Calculations on Ga3InSb3As (Cm) with r²SCAN+D4 yield a density of states within about 0.2 eV of the Fermi energy of 0.019 states/eV per atom.
With LDA, we obtain for RhY2 (Fm-3m) a density of states within about 0.2 eV of the Fermi energy of 0.979 states/eV per atom and a mean Fermi velocity ⟨vF⟩ of 4.229 10⁵ m/s.